compound, space group, case, method, remark, result
orthorhombic CoY2SrO5, No. 71, without spin polarization, revPBE, doubtful, density of states within about 0.4 eV of the Fermi energy 0.403 states/eV per atom
tetragonal MoZrHf2N4, No. 99, -, r²SCAN, doubtful: it includes the strain energy of another functional's geometry, heat of formation -1.50 eV/atom